Calculated properties

Crystal, Space group, Case, Theory, Remark, Result, lab value
PdRh5Se8, "F222, No. 22", "I_{Se} (next to 1 Pd and 3 Rh), 1 in 16", DFT-r2SCAN, -, substitutional energy 0.71 eV, -
rock salt NV, -, -, GFN1-xTB (tight binding), -, compression modulus 159 GPa, "NV (B1, Fm-3m): bulk modulus 268 GPa (film on MgO substrate)"
Pd4PtSe8, "R-3m, No. 166", "V_{Pt}^{0}, 52-atom cell", MS0, doubtful, electronic density of states near the Fermi level (within about 0.4 eV) 0.328 states/eV per atom, -
MoSi2Zr2, "P4/mbm, No. 127", "C_{Si}, 1 in 12", r2SCAN+SOC, -, electronic density of states near the Fermi level (within about 0.4 eV) 0.358 states/eV per atom, -
BaY4In5, P4/mmm, -, DFT-r2SCAN, doubtful, electronic density of states near the Fermi level (within about 0.2 eV) 0.519 states/eV per atom, -
Cu7Nb6 (10-11), "R-3m, No. 166", 4.2 Å film, DFT-r2SCAN, -, average nearest-neighbour interatomic distance 2.444 Å; slab thickness between the outermost nuclei 3.097 Å; closest atom–atom distance 2.304 Å, -
Ga3In3S2Te4, "Cm, No. 8", "sheet, 1 layer", GW (G₀W₀@PBEsol), -, calculated minimum direct band gap 2.495 eV, -
Sc2RuIr, Fm-3m, "(110) surface, 9.0 Å film", DFT-r2SCAN, -, calculated band-gap energy 0.00 eV, -
CdI2-type Br2Co, -, "sheet, 4 layers", DFT-HSE06, -, VBM depth below vacuum 7.40 eV, -
AlCo2Si (110), "Fm-3m, No. 225", 7.9 Å film, WC, -, magnetic moment per atom 0.00 μB per atom, -
Hf3Ge3N8, C2, "Si substituting for Ge (site 1 of 2), 1 in 6", DFT-HSE06, doubtful: it includes the strain energy of another functional's geometry, substitutional energy -1.86 eV, -
Ag2Cl6Hf, "P-31m, No. 162", "sheet, 1 layer", optB88-vdW, -, electron affinity (EA) 4.49 eV, -
B4C2Rh4UY, "Cmmm, No. 65", -, DFT-PBEsol, -, magnetic moment per atom 0.12 μB per atom, -
kesterite Cu2S4SnZn, -, "Be_{Zn}, 1 in 4", DFT-r2SCAN, -, calculated maximum bandgap in the neighbourhood of the Fermi energy 0.614 eV; calculated gap between the highest occupied and lowest unoccupied levels 0.614 eV, -
LiSr2Fe2N3, C2/c, -, r2SCAN+rVV10, -, largest local spin magnetic moment μ_spin 2.664 μB, -
Mg2Pb3S3Se2 (11-20), "R3m, No. 160", 6.0 Å film, MS2, -, VBM depth below vacuum 4.64 eV, -
AsBaO6Sb, "P312, No. 149", "As_{i}^{0}, 27-atom cell, from the pure elements", DFT-PBEsol, -, E_form 3.62 eV, -
Hf2S3TaTe3, -, "P_{Te} (site 2 of 3) in a sheet, 1 in 9", HSE12s, -, workfunction 4.85 eV, -
Hg3STe2, "Imm2, No. 44", -, DFT-PBEsol, without LO-TO splitting, highest-frequency Γ mode without LO–TO splitting 244 cm^-1, -
1T-PtS2, -, "Re_{Pt}, 1 in 9", r2SCAN+rVV10, -, substitutional energy 0.94 eV, -
Hf4N4Nb, "I4/m, No. 87", "N_{i}^{0}, 36-atom cell, from the pure elements", r2SCAN+SOC, doubtful: it includes the strain energy of another functional's geometry, E_form -2.60 eV, -
HfK4S8Ti3, "R-3m, No. 166", -, PET-MAD-S 1.6 (machine-learned potential), -, V/N 20.9 A^3/atom, -
ordered GaAs0.625Sb0.375, "Pmm2, No. 25", -, r2SCAN+rVV10, -, calculated maximum bandgap in the neighbourhood of the Fermi energy 0.335 eV; calculated gap between the highest occupied and lowest unoccupied levels 0.335 eV, -
FeHgO, "C2/m, No. 12", -, PBEsol+SOC, -, electronic density of states near the Fermi level (within about 0.2 eV) 0.617 states/eV per atom; largest local spin magnetic moment μ_spin 2.650 μB; maximum absolute m_orb over all atomic sites 0.055 μB, -